{"compound": "Y3PdAl3Si2", "space_group": "P-62m, No. 189", "method": "r²SCAN", "NN Pd–Al separation [angstrom]": 2.68, "NN Al–Si separation [angstrom]": 2.69, "NN Y–Pd separation [angstrom]": 2.87}
{"compound": "C14H12Cl4Sn", "space_group": "C2/c, No. 15", "method": "HSE", "calculated E_gap [eV]": 3.73}
{"compound": "Tl2U3NpO12", "space_group": "R-3m, No. 166", "method": "r2SCAN+U", "NN U–O separation [angstrom]": 2.01, "NN Np–O separation [angstrom]": 2.24, "NN Tl–O separation [angstrom]": 2.97}
{"compound": "TiMo4Al", "space_group": "C2/m, No. 12", "method": "r²SCAN", "enthalpy of formation [eV atom⁻¹]": -0.15}